First-principles data

We ran vdW-DF-cx on TaBSe in R-3m and found that its formation enthalpy is -0.8 eV atom⁻¹.